Within PBEsol, orthorhombic MgAlGaO4 [#74] is found to have a G_Hill of 88.33 GPa, a Young's modulus E in the Hill approximation of 228.5 GPa, a ΔE_mix vs. Fd-3m MgAl2O4 and Fd-3m MgGa2O4 of 7.097 meV/atom, a ν_VRH of 0.294, a polycrystalline longitudinal sound velocity of 8.292 km s⁻¹ and a polycrystalline transverse sound velocity of 4.482 km s⁻¹.
Ti2In [Cmcm] was studied in r2SCAN, where its cell parameter a equals 3.133 Å, its unit-cell parameter b equals 14.55 Å and its unit-cell edge length c equals 4.840 Å.
A manganese substitutional on iron (Mn_Fe) (next to 4 Co and 4 Fe) in inverse Heusler Fe2CoGe (site fraction 1/16) was studied in r2SCAN, where its ΔE_sub equals 0.01 eV.
The (311) surface of cubic IrSn2 [#225] (t_film = 9.6 Å) was studied in PBEsol, where its specific surface energy equals 1.30 J m-2.